According to r2SCAN meta-GGA, Al2S3 (Cc, #9) has a B/G of 1.47, a P-wave velocity V_P of 5.69 km s⁻¹, a shear wave velocity of 3.40 km s⁻¹, an average sound speed v_avg of 3.76 km s⁻¹, a T_D of 401 K and an amorphous limit of the lattice thermal conductivity of 0.89 W/(m K).
At the r2SCAN meta-GGA level, Pt4NiSr2Si3 (P-4m2, #115) (remark: metallic, and in good metals electrons carry most of the heat) shows a B/G of 3.62, a P-wave velocity V_P of 4.21 km s⁻¹, a shear wave velocity of 1.89 km s⁻¹, an average sound speed v_avg of 2.13 km s⁻¹, a T_D of 242 K and an amorphous limit of the lattice thermal conductivity of 0.64 W/(m K).
According to r²SCAN+rVV10, Ba(C2H2O4)(C2O4)·2H2O (C2/c, #15) has a B/G of 1.83, a P-wave velocity V_P of 4.59 km s⁻¹, a shear wave velocity of 2.58 km s⁻¹, an average sound speed v_avg of 2.87 km s⁻¹, a T_D of 398 K and an amorphous limit of the lattice thermal conductivity of 1.2 W/(m K).
At the r2SCAN meta-GGA level, CuPtNiTa (I-4m2, #119) (remark: metallic, and in good metals electrons carry most of the heat) shows a B/G of 3.35, a P-wave velocity V_P of 4.71 km s⁻¹, a shear wave velocity of 2.18 km s⁻¹, an average sound speed v_avg of 2.45 km s⁻¹, a T_D of 306 K and an amorphous limit of the lattice thermal conductivity of 0.89 W/(m K).
At the r²SCAN+rVV10 level, Sr4AuBi2 (R-3m) (remark: metallic, and in good metals electrons carry most of the heat) shows a B/G of 1.89, a P-wave velocity V_P of 2.94 km s⁻¹, a shear wave velocity of 1.63 km s⁻¹, an average sound speed v_avg of 1.82 km s⁻¹, a T_D of 165 K and an amorphous limit of the lattice thermal conductivity of 0.32 W/(m K).
At the r2SCAN meta-GGA level, Sr7Al13 (P-3m1) (remark: metallic, and in good metals electrons carry most of the heat) shows a B/G of 1.31, a P-wave velocity V_P of 5.44 km s⁻¹, a shear wave velocity of 3.35 km s⁻¹, an average sound speed v_avg of 3.69 km s⁻¹, a T_D of 377 K and an amorphous limit of the lattice thermal conductivity of 0.80 W/(m K).
At the r²SCAN+rVV10 level, IrMn2Te6 (P-31m, #162) (remark: metallic, and in good metals electrons carry most of the heat) shows a B/G of 2.29, a P-wave velocity V_P of 2.93 km s⁻¹, a shear wave velocity of 1.54 km s⁻¹, an average sound speed v_avg of 1.72 km s⁻¹, a T_D of 173 K and an amorphous limit of the lattice thermal conductivity of 0.38 W/(m K).
At the r2SCAN meta-GGA level, Zn5La2Si3 (P4mm, #99) (remark: metallic, and in good metals electrons carry most of the heat) shows a B/G of 1.59, a P-wave velocity V_P of 5.10 km s⁻¹, a shear wave velocity of 2.99 km s⁻¹, an average sound speed v_avg of 3.31 km s⁻¹, a T_D of 372 K and an amorphous limit of the lattice thermal conductivity of 0.88 W/(m K).
According to r2SCAN meta-GGA, NbZrSc2N4 (P2/m, #10) (remark: metallic, and in good metals electrons carry most of the heat) has a B/G of 1.49, a P-wave velocity V_P of 8.88 km s⁻¹, a shear wave velocity of 5.29 km s⁻¹, an average sound speed v_avg of 5.85 km s⁻¹, a T_D of 777 K and an amorphous limit of the lattice thermal conductivity of 2.2 W/(m K).
At the r²SCAN+U level, Ni4CaO8 (R-3m, #166) shows a B/G of 1.81, a P-wave velocity V_P of 6.56 km s⁻¹, a shear wave velocity of 3.70 km s⁻¹, an average sound speed v_avg of 4.12 km s⁻¹, a T_D of 537 K and an amorphous limit of the lattice thermal conductivity of 1.5 W/(m K).
At the r2SCAN meta-GGA level, SnPd4SrP2 (P4/mmm, #123) (remark: metallic, and in good metals electrons carry most of the heat) shows a B/G of 3.38, a P-wave velocity V_P of 4.56 km s⁻¹, a shear wave velocity of 2.10 km s⁻¹, an average sound speed v_avg of 2.36 km s⁻¹, a T_D of 267 K and an amorphous limit of the lattice thermal conductivity of 0.70 W/(m K).
At the r2SCAN meta-GGA level, AgRuY2 (P4/mmm, #123) (remark: metallic, and in good metals electrons carry most of the heat) shows a B/G of 2.39, a P-wave velocity V_P of 4.27 km s⁻¹, a shear wave velocity of 2.21 km s⁻¹, an average sound speed v_avg of 2.47 km s⁻¹, a T_D of 264 K and an amorphous limit of the lattice thermal conductivity of 0.62 W/(m K).
According to r²SCAN+rVV10, RhNiSr2 (R3m, #160) (remark: metallic, and in good metals electrons carry most of the heat) has a B/G of 2.50, a P-wave velocity V_P of 3.07 km s⁻¹, a shear wave velocity of 1.57 km s⁻¹, an average sound speed v_avg of 1.76 km s⁻¹, a T_D of 168 K and an amorphous limit of the lattice thermal conductivity of 0.36 W/(m K).
At the r²SCAN+U level, orthorhombic FeYO3 (Pnma, #62) shows a B/G of 2.13, a P-wave velocity V_P of 7.45 km s⁻¹, a shear wave velocity of 4.01 km s⁻¹, an average sound speed v_avg of 4.47 km s⁻¹, a T_D of 593 K and an amorphous limit of the lattice thermal conductivity of 1.7 W/(m K). Experiment gives it a longitudinal speed of sound of 6.9 km/s (single crystal) and a transverse speed of sound of 4.1 km/s (single crystal, 298 K).
At the r2SCAN meta-GGA level, AuPdMg3 (Cmcm, #63) (remark: metallic, and in good metals electrons carry most of the heat) shows a B/G of 2.36, a P-wave velocity V_P of 4.07 km s⁻¹, a shear wave velocity of 2.12 km s⁻¹, an average sound speed v_avg of 2.37 km s⁻¹, a T_D of 272 K and an amorphous limit of the lattice thermal conductivity of 0.69 W/(m K).
At the r2SCAN meta-GGA level, ZrPO4 (Cm, #8) shows a B/G of 1.67, a P-wave velocity V_P of 6.50 km s⁻¹, a shear wave velocity of 3.75 km s⁻¹, an average sound speed v_avg of 4.16 km s⁻¹, a T_D of 517 K and an amorphous limit of the lattice thermal conductivity of 1.4 W/(m K).
According to r²SCAN+U, AlMnBaF7 (C2/c, #15) has a B/G of 2.47, a P-wave velocity V_P of 5.03 km s⁻¹, a shear wave velocity of 2.58 km s⁻¹, an average sound speed v_avg of 2.89 km s⁻¹, a T_D of 366 K and an amorphous limit of the lattice thermal conductivity of 1.0 W/(m K).
At the r2SCAN meta-GGA level, Al6Ga2Rh (P-62m, #189) (remark: metallic, and in good metals electrons carry most of the heat) shows a B/G of 1.94, a P-wave velocity V_P of 5.79 km s⁻¹, a shear wave velocity of 3.20 km s⁻¹, an average sound speed v_avg of 3.57 km s⁻¹, a T_D of 420 K and an amorphous limit of the lattice thermal conductivity of 1.1 W/(m K).
According to r2SCAN meta-GGA, Y6C3OS2 (C2/m, #12) has a B/G of 1.43, a P-wave velocity V_P of 6.66 km s⁻¹, a shear wave velocity of 4.00 km s⁻¹, an average sound speed v_avg of 4.43 km s⁻¹, a T_D of 504 K and an amorphous limit of the lattice thermal conductivity of 1.2 W/(m K).
According to r²SCAN+rVV10, Mn2PS6 (P-31m) has a B/G of 1.41, a P-wave velocity V_P of 4.98 km s⁻¹, a shear wave velocity of 3.01 km s⁻¹, an average sound speed v_avg of 3.32 km s⁻¹, a T_D of 378 K and an amorphous limit of the lattice thermal conductivity of 0.89 W/(m K).
At the r2SCAN meta-GGA level, scheelite-type PbWO4 (I41/a) shows a B/G of 2.88, a P-wave velocity V_P of 3.65 km s⁻¹, a shear wave velocity of 1.78 km s⁻¹, an average sound speed v_avg of 2.00 km s⁻¹, a T_D of 241 K and an amorphous limit of the lattice thermal conductivity of 0.66 W/(m K).
At the r2SCAN meta-GGA level, Zr2Cu2Si3 (Cmcm) (remark: metallic, and in good metals electrons carry most of the heat) shows a B/G of 1.99, a P-wave velocity V_P of 6.45 km s⁻¹, a shear wave velocity of 3.53 km s⁻¹, an average sound speed v_avg of 3.94 km s⁻¹, a T_D of 474 K and an amorphous limit of the lattice thermal conductivity of 1.2 W/(m K).
According to r²SCAN+rVV10, Cu2CsICl2 (P21/m, #11) has a B/G of 2.53, a P-wave velocity V_P of 2.51 km s⁻¹, a shear wave velocity of 1.28 km s⁻¹, an average sound speed v_avg of 1.43 km s⁻¹, a T_D of 141 K and an amorphous limit of the lattice thermal conductivity of 0.31 W/(m K).
According to r2SCAN meta-GGA, SnZnCa2 (P21/m, #11) (remark: metallic, and in good metals electrons carry most of the heat) has a B/G of 1.35, a P-wave velocity V_P of 4.43 km s⁻¹, a shear wave velocity of 2.71 km s⁻¹, an average sound speed v_avg of 2.99 km s⁻¹, a T_D of 294 K and an amorphous limit of the lattice thermal conductivity of 0.60 W/(m K).